- rhombohedral Er2TeSe in R-3m: r²SCAN+rVV10 spectral width of the hyperbolic region 0.89 eV, CIE 1976 a,b chroma 26, lightness index L* 73, a* 1, b* color value (+ yellow, − blue) 25, smallest eigenvalue of the plasma frequency tensor 2.12 eV
- orthorhombic BaYAgTe3 in Cmcm: AMSET without the carriers' screening of phonons (r²SCAN's bands fitted to HSE06's, with spin-orbit coupling) polar optical phonon (POP) fraction of intrinsic electron scattering at 900 K 99 %, ratio of the maximum n-type power factor along the best axis to the worst-axis power factor at the same carrier concentration (AMSET, 900 K) 9.0, peak n-type thermoelectric power factor S²σ at 900 K along the most favorable axis, from AMSET 13.0 μW/(cm K²), electrical conductivity σ calculated with AMSET for 10¹⁹ cm⁻³ electron doping at 900 K 14 S/cm, μn from AMSET at 900 K and 10¹⁹ electrons/cm³ 8 cm2/V·s
- tetragonal Y2InGa2 (201) surface in P4/mbm: DFT (r2SCAN) vacuum work function 3.90 eV
- cubic Zn2Ti3O8: r²SCAN+U 4-phonon to total scattering rate ratio τ_4ph⁻¹/τ_tot⁻¹ for heat-carrying modes (phonon BTE, r2SCAN+U, 300 K) 6.4 %